DFT results

Compound; Case; Theory; Remark; Result
Mo/CdSe(10-10) Schottky junction; -; DFT-r2SCAN; -; energy per unit interface area 1.16 J/m2
Ge in place of Ga or In at the interface of TiN(001) on In0.5Ga0.5As(001); 1.44×10¹⁴ per cm²; DFT-r2SCAN; "the Fermi level reaches a band edge; an idealized interface; this method failed its lab check on Si and Ge"; n-SBH shift relative to the undoped interface -0.13 eV
P-3m1 SnS2(0001) on P63mc CdSe(10-10); -; r²SCAN+rVV10; -; "work of separation per unit area 0.20 J/m2; smallest cross-interface atomic separation 3.25 Å; interfacial dipole -0.10 eV"
Ru3Lu/a-HfO2 stack; -; DFT-r2SCAN; "a learned potential made the glass; this method failed a lab check: effective work function on HfO₂"; effective metal work function 3.810 eV
P4/nmm PrSF(001) on I4/mmm Ba4Sb2O(001); -; r²SCAN+rVV10 with HSE06 band edges; 4f levels left out; "valence band offset of the film with respect to the substrate -2.88 eV; conduction band offset of the film with respect to the substrate -1.76 eV"
Fm-3m Pd(111) on R-3c TeO3(0001); -; r²SCAN+rVV10; this method failed a lab check: work of separation; work of separation per unit area 2.73 J/m2
cubic BeS(110) on cubic Mg2Sn(110); -; r²SCAN+rVV10 with HSE06 band edges; -; "valence band offset of the film with respect to the substrate -3.10 eV; conduction band offset of the film with respect to the substrate 0.93 eV"
PdCu3/GaN(10-10) Schottky junction; -; DFT-r2SCAN; -; energy per unit interface area 1.75 J/m2